PBEsol ΔSCF on r2SCAN+rVV10 geometries predicts that a surface W atom (bonded to 10 W, and to Cl and W of the adsorbate; 0.1 Å above the adsorbate-free surface's top heavy atom; one of 4 alike) beside reacted WCl6 (split into Cl4W (on W) and 2 × Cl (on W)) on clean W(110) surface (coverage 0.88 per nm²) (remark: its lab check passed, but had no case like this; other products may be lower) has an EB(W 4f7/2) (EF = 0, calibrated to one experimental line) of 31.38 eV and a XPS chemical shift of W 4f7/2 from the substrate component of -0.01 eV.